First-principles data

At the RPBE//rev-vdW-DF2 level, the reaction NbCp(CO)* → Nb(CO)* + (Cp)* on Si-terminated NbSi2(10-12) (remark: this method puts whole depositions too far uphill; the surface itself rearranges) shows a ΔEr (each adsorbed species calculated separately) of 1.26 eV.
At the DFT (r2SCAN) level, an O atom (neighbours Ga at 2.01 Å (which has 5 O), In at 2.11 Å (5 O), In at 2.17 Å (6 O); 2.05 Å from the defect) at an O vacancy (charge +2; the missing O was bonded to 3 In and 1 Ga; nearest metals In at 2.0 Å, In at 2.2 Å, Ga at 2.8 Å, In at 2.8 Å and In at 3.5 Å) in amorphous InGaZnO4 (cooled at 270 K/ps) (remark: not checked against measurements; a learned potential made the glass; the structure isn't a minimum in HSE06; includes a lasting rearrangement of the glass; without the cell's charged background, about 0.2 eV higher per unit of positive charge; with the core hole its sign may differ) shows an initial-state O 1s core-level shift (CLS) from the mean O binding energy in the defect-free film of -0.02 eV and a change in the atom's initial-state O 1s binding energy on introducing the defect of 0.73 eV.